Calculated properties

[r2SCANh] LaHfTaO₆ (Pna2₁, #33): formation enthalpy = -3.64 eV atom⁻¹
[r2SCAN] Ba₆PbO₈ (Fm3̄m, #225): formation enthalpy = -2.45 eV atom⁻¹
[r2SCAN] SrCa₂Co₃N₃ (Cmmm, #65): formation enthalpy = -0.64 eV atom⁻¹
[r2SCAN] GeC₃Cl (P3̄m1, #164): formation enthalpy = -0.25 eV atom⁻¹
[r2SCAN] KNiF₅ (Pna2₁, #33): formation enthalpy = -2.19 eV atom⁻¹
[r2SCAN] magnesium aluminum oxide (I4̄2d, #122): formation enthalpy = -3.05 eV atom⁻¹ [lab value: MgAl2O4 (spinel, Fd-3m): formation enthalpy = -552.8 kcal/mol, or -3.425 eV/atom (298 K)]
[r2SCAN] L12 Pd3Sn (Pm-3m): formation enthalpy = -0.50 eV atom⁻¹
[r2SCAN] Sr₃Ca₂Pt₄Zn₂P₆ (P3̄m1, #164): formation enthalpy = -1.13 eV atom⁻¹
[HSE06] AlTi₂AsO₈ (C222, #21): formation enthalpy = -2.59 eV atom⁻¹
[r2SCAN] BaRuGe₃ (I4mm, #107): formation enthalpy = -0.39 eV atom⁻¹
[r2SCAN+rVV10] Ho₃AsSeS (P6₃mc, #186): formation enthalpy = -2.08 eV atom⁻¹
[r2SCAN] β-tantalum oxide nitride: formation enthalpy = -2.18 eV atom⁻¹
[r2SCAN] TiNb₂B (Cmcm, #63): formation enthalpy = -0.39 eV atom⁻¹
[r2SCAN] LuB₂C₂ (P4/mbm, #127): formation enthalpy = -0.48 eV atom⁻¹
[HSE06] MgTaNbO₄ (Pmma, #51): formation enthalpy = -2.60 eV atom⁻¹
[r2SCAN+rVV10] LiNbO2 (P63/mmc): formation enthalpy = -2.65 eV atom⁻¹